## PbAuI3 (R-3)
r²SCAN+rVV10 results
average volume per atom: 37.8 Å3/atom

## lutetium monosilicide (Cmcm)
DFT (r2SCAN) results
modulus of rigidity: 74 GPa
Young's modulus: 180 GPa

## cesium iron gold chloride (Cs2FeAuCl6) (I4/mmm)
r²SCAN+U+rVV10 results
theoretical band gap: 0.54 eV

## Th2HfTe6 (P-31m)
r²SCAN+rVV10 results
theoretical minimum direct band gap: 1.37 eV

## strontium nickel oxide (Sr3Ni2O5) (Immm), double counting: following, kelvin: 600
PBEsol+DMFT at 600 K, paramagnetic results
theoretical energy gap of the paramagnetic state from dynamical mean-field theory: 0.7 eV
largest screened local moment along one axis from paramagnetic DMFT: 1.8 μB
largest DMFT instantaneous on-site magnetic moment (z component): 1.85 μB

## trilithium arsenide (P6_3/mmc)
evGW0 from PBE results
minimum direct band gap (evGW0): 2.92 eV

## SnAs2 (P-3m1)
DFT (r2SCAN) results
density: 6.60 g/cc
E_hull (compound itself excluded from the hull): 169 meV atom⁻¹
E_coh per atom: 2.88 eV atom⁻¹
Fermi-level density of states: 0.50 per eV per atom

## molybdenum cobalt boride (MoCoB) (P-62m)
DFT (r2SCAN) results
net magnetic moment μ: 0.00 Bohr magnetons per atom